Formula, Symmetry, System, Theory, Remark, Result
cobalt (Co), "Fm3̄m, No. 225", "(001) surface plane, slab thickness = 5.2 Å", DFT (LDA), -, electronic density of states near the Fermi level (within about 0.2 eV) 1.613 states/eV per atom; spin polarization near E_F -77.61 %; maximum local spin moment 1.805 μ_B
IrCu, P4/mmm, "(110) surface, 11.3 Å film", DFT (r2SCAN), -, electronic density of states near the Fermi level (within about 0.2 eV) 1.627 states/eV per atom
eta-TiNi₃ (0001) surface, "P6₃/mmc, No. 194", slab thickness = 10.3 Å, DFT-PBEsol, doubtful, electronic density of states near the Fermi level (within about 0.2 eV) 0.519 states/eV per atom
WIrO₄ (100) surface, "Cmmm, No. 65", slab thickness = 9.8 Å, DFT-PBEsol, -, electronic density of states near the Fermi level (within about 0.2 eV) 0.585 states/eV per atom
BaPtSb, P-6m2, "(11-20) surface, 9.2 Å film", DFT (r2SCAN), -, electronic density of states near the Fermi level (within about 0.2 eV) 0.788 states/eV per atom
ordered MnSi₀.₅Ge₀.₅ (100) surface, "P2₁, No. 4", slab thickness = 9.2 Å, DFT (LDA), -, electronic density of states near the Fermi level (within about 0.2 eV) 0.727 states/eV per atom; spin polarization near E_F -21.09 %; maximum local spin moment 2.684 μ_B
molybdenum mononitride (MoN), "P6₃/mmc, No. 194", "(101̄0) surface plane, slab thickness = 9.9 Å", DFT-PBE, -, electronic density of states near the Fermi level (within about 0.2 eV) 0.502 states/eV per atom
V₂Cl (001) surface, "C222, No. 21", slab thickness = 11.5 Å, DFT (LDA), -, electronic density of states near the Fermi level (within about 0.2 eV) 1.728 states/eV per atom